HSE06-D3(BJ) on r²SCAN+rVV10 geometries gives a bilayer of boron phosphide on MoSSe (Se-Mo-S from the bottom) in AbA Ab stacking (stacking written from the bottom layer up, anion sites capitalized, lattice mismatch fully accommodated by strain) (remark: not checked against measurements; sensitive to the layer spacing, which this method didn't relax) a ΔE w.r.t. AbA Bc stacking of 62.31 meV per unit cell.